Calculated properties

Rb2CuAlP2 in Ibam by r2SCAN+rVV10 => electron mass (along c) 0.23 m_e, electron mass (along a) 0.28 m_e, electron mass (along b) 1.6 m_e
SnCoY in Pnma, #62 by r2SCAN => mean Bader basin volume (Y) 16.5 Å³, mean Bader basin volume (Co) 18.3 Å³, mean Bader basin volume (Sn) 28.5 Å³
Sn2CuPdY in I-4m2, #119 by r2SCAN => interband ε2 (0.5 eV) 20, interband ε2 (0.75 eV) 24, interband ε2 (1 eV) 23, interband ε2 (1.25 eV) 14, interband ε2 (1.5 eV) 15, interband ε2 (2 eV) 12
RhAgF5 in C2/c, #15 by r2SCAN => electrons per atom (filled shells, Ag 4d) 9.7, band centre from the Fermi level (filled shells, Ag 4d) -1.62 eV, electrons per atom (filled shells, Rh 4d) 6.8, band centre from the Fermi level (filled shells, Rh 4d) -3.17 eV, electrons per atom (filled shells, F 2p) 5.5, band centre from the Fermi level (filled shells, F 2p) -4.49 eV
Sr2PaScSb4 in P2/m by r2SCAN+rVV10 => mean Bader basin volume (Sr) 20.6 Å³, mean Bader basin volume (Pa) 23.6 Å³, mean Bader basin volume (Sc) 13.0 Å³, mean Bader basin volume (Sb) 44.5 Å³
ULiNa2S4 in P2/m, #10 by r2SCAN => net moment 0.0 μB per atom
Co2YLaSi2 in P4mm, #99 by r2SCAN => field gradient Vzz (Co) -4.42 ×10²¹ V/m², field gradient's asymmetry (Co) 0.79, quadrupole coupling size (Co) 44.9 MHz, highest NQR line (Co) 8.98 MHz
Ru2MnGe in P4/mmm by r2SCAN => mean Bader charge (Ru) -0.53 e, mean Bader charge (Mn) 0.78 e, mean Bader charge (Ge) 0.28 e
ZnCd2NaF8 in Cmmm, #65 by r2SCAN => volume 14 Å³ per atom
GaNb3Si in Cmmm, #65 by r2SCAN => elastic constant (C44) 135 GPa, elastic constant (C55) 137 GPa, elastic constant (C66) 105 GPa
Cu5AsBr12 in C2/m, #12 by r2SCAN+U+rVV10 => largest spin moment within a sphere 0.47 μB
CoNdH6 in R-3m, #166 by r2SCAN => mean Bader charge (Nd) 2.05 e, mean Bader charge (Co) 0.33 e, mean Bader charge (H) -0.40 e
La6RhCl11 in C2/m by r2SCAN+rVV10 shifted to the HSE06 gap => refractive index at 589 nm (at 41° from a) 1.92, refractive index at 589 nm (at 47° from c) 2.17, refractive index at 589 nm (along b) 2.66
Tc2HgO8 in P-3m1, #164 by HSE06 => computed least direct gap 4.62 eV, computed band gap with spin-orbit coupling 4.33 eV, computed least direct gap with spin-orbit coupling 4.52 eV
Ta2SnTe4 in P21/c, #14 by r2SCAN+rVV10 => volume 28 Å³ per atom
CdHg2Se2S in Cmc21, #36 by r2SCAN+rVV10 => shear modulus 13.2 GPa, Young's modulus 36.6 GPa, Poisson ratio 0.39, density 7.05 g/cm³, hydrostatic bulk modulus 55.8 GPa, universal anisotropy index 0.36
C30H30N2O16Y2 in P-1, #2 by r2SCAN+rVV10 => mean Bader basin volume (N) 11.4 Å³, mean Bader basin volume (H) 5.6 Å³, mean Bader basin volume (Y) 12.0 Å³, mean Bader basin volume (C) 9.2 Å³, mean Bader basin volume (O) 16.0 Å³
C4H4B2N20 in P-1 by r2SCAN+rVV10 => electron mass (along b) 3.4 m_e, electron mass (at 5° from a) 8.1 m_e
Bi2LuO4Br in P4/mmm, #123 by r2SCAN shifted to the HSE06 gap => computed onset above band gap 0.69 eV, onset of direct absorption at 10 per μm 4.38 eV, direct absorption at 589 nm 0.00 per μm, efficiency of an ideal solar cell 0.5 μm thick by direct absorption 3.4 %
Ga4ZnCo in Ibam, #72 by r2SCAN => mean Bader charge (Co) -0.56 e, mean Bader charge (Zn) 0.01 e, mean Bader charge (Ga) 0.14 e
Zn3Cu2La3 in Cmcm, #63 by r2SCAN => states at the Fermi level 0.71 per eV per atom
ScPt in Cmcm by r2SCAN => absorption of a small sphere in water (400 to 700 nm) 24 μm²/μm³, absorption of a small sphere in water (700 to 1350 nm) 4.5 μm²/μm³
AlNi2Ti5Zr2 in P4/mbm, #127 by r2SCAN => interband ε2 (3 eV) 15, interband ε2 (5 eV) 7.0
GaIn2Pd8 in Immm, #71 by r2SCAN => volume 16 Å³ per atom
NaInI4 in P21/c by r2SCAN with spin–orbit coupling => r2SCAN gap with the coupling 2.48 eV
C10H10F2O6 in P-1, #2 by HSE06 => computed least direct gap 6.15 eV, computed band gap with spin-orbit coupling 6.09 eV
Ga3Au3La in Pmmn, #59 by r2SCAN => width of hyperbolic range 0.00 eV, mean interband ε2 from 800 to 2500 nm 47
Be2NpSi2 in P4/nmm, #129, recoil-free γ-ray resonance absorption by neptunium-237 by r2SCAN => isomer shift against NpAl2 (Np) 13 mm/s
CsLi2UCl6 in C2/c by r2SCAN+U => net moment 0.3 μB per atom
Sr3Zn4 in Immm by r2SCAN => plasma frequency 4.00 eV, rms Fermi velocity 4.34 ×10⁵ m/s, resistivity times mean free path 15.7 ×10⁻¹⁶ Ω m², lowest plasma frequency 3.39 eV, highest plasma frequency 4.52 eV, resistivity times mean free path along best axis 13.2 ×10⁻¹⁶ Ω m²
C8H19NO8 in P-1, #2 by r2SCAN => r2SCAN gap without the coupling 5.22 eV
ordered Zr2In0.5Al0.5N in P-6m2, #187 by r2SCAN => bulk modulus 147 GPa